First-principles data

At the transition-state theory on HSE06-D3(BJ)//r2SCAN+rVV10 level, the reaction O-H* + MoO2Cl2 → O-MoO2Cl* + HCl at a full inhibitor layer of benzotriazole (bound by benzotriazole + OH* → C6H4N3* + H2O; 2.1 per nm²), less one molecule per cell, on amorphous SiO2 surface with an OH density of 4.1 nm⁻² (lateral cell area 1.45 nm², under 10 Pa of gas) (remark: not checked against measurements; one patch of a glass that a learned potential made; the reference layer relaxed to a lower form; the slab has a lower form; with estimated vibrations) shows a log10 of the net rate per site in s⁻¹, ignoring competing reactions (250 °C) of -2.0, a log10 of the net rate per site in s⁻¹, ignoring competing reactions (400 °C) of -1.6 and a log10 of the net rate per site in s⁻¹, ignoring competing reactions (550 °C) of -1.4.